We ran LC-ωPBE-D3(BJ)/SMD//B3LYP-D4 with no outer waters on the aqueous equilibrium [Ru(H2O)6]³⁺ + CH4N2O ⇌ [Ru(CH4N2O)(H2O)5]³⁺ + H2O (ligand, in any protonation state: urea) (remark: the same calculation in ωB97M-V/SMD missed its lab check; the method's mean absolute error on like measurements is 8.8 log units) and found that its log10 of the binding constant at 25 °C is 3.7.

When the aqueous-phase ligand exchange [Pt(H2O)4]²⁺ + SO4²⁻ → [Pt(SO4)(H2O)3] + H2O (ligand, in any protonation state: sulfate) is calculated with ωB97M-V/SMD//B3LYP-D4 with no outer waters (remark: this method missed its lab check; the method's mean absolute error on like measurements is 8.1 log units), the log10 of the binding constant at 25 °C is 15.4 and the standard Gibbs energy of reaction at 25 °C is -88.0 kJ/mol.

We ran r²SCAN-D4/SMD//B3LYP-D4 with no outer waters on the complex formation equilibrium [Ru(H2O)6]³⁺ + C3H10N2 ⇄ [Ru(C3H10N2)(H2O)4]³⁺ + 2 H2O in aqueous medium (ligand, in any protonation state: 1,3-diaminopropane) (remark: the same calculation in ωB97M-V/SMD missed its lab check; the method's mean absolute error on like measurements is 8.8 log units) and found that its log10 of the binding constant at 25 °C is 29.7.

When the aqueous equilibrium [Cu(H2O)4]⁺ + C6H4N3⁻ ⇌ [Cu(C6H4N3)(H2O)] + 3 H2O (ligand, in any protonation state: benzotriazole) is calculated with r²SCAN-D4/SMD//B3LYP-D4 with no outer waters (remark: the same calculation in ωB97M-V/SMD missed its lab check; the method's mean absolute error on like measurements is 8.8 log units), the log10 of the binding constant at 25 °C is 13.6.